DFT results

Formula	Symmetry	System	Theory	Remark	Result
BiMgO3	P21/c	-	DFT-HSE06	-	theoretical energy gap 2.4 eV
Ca2Co2Cl (calcium cobalt chloride)	No. 194	-	DFT-r2SCAN	-	theoretical energy gap 0.0 eV
Al5Ge (aluminum germanide)	No. 65	-	DFT-r2SCAN	-	theoretical energy gap 0.0 eV
Li-Th-Cu compound LiThCu4	No. 216	-	DFT-r2SCAN	-	crystal density 8.77 g cm⁻³; formation energy ΔEcp relative to the most competing phases 2 meV per atom; cohesive energy of the solid 3.97 eV/atom; DOS at the Fermi level 0.55 per eV per atom
CaIn2S4 (calcium indium sulfide)	No. 74	(001) facet	DFT-r2SCAN	-	surface energy γ 0.4 J/m2
Y-Ni-Ga compound YNiGa2	No. 63	-	DFT-r2SCAN	-	crystal density 6.96 g cm⁻³; formation energy ΔEcp relative to the most competing phases 14 meV per atom; cohesive energy of the solid 4.31 eV/atom; DOS at the Fermi level 0.36 per eV per atom
In2Ti4CO	No. 164	-	r2SCAN+rVV10	the magnetic order is undecided	max. atomic moment 0.27 μB; magnetization 0.00 T; magnitude of the spin polarisation P at the Fermi energy 0.00 %; E(lowest non-FM order) − E(FM) -2 meV per magnetic atom
In3CuSb2Te2	No. 35	-	DFT-HSE06	-	theoretical energy gap 0.6 eV